Computed values

- PdP₃ (Im3̄): r²SCAN density of electronic states at ε_F 0.48 per eV per atom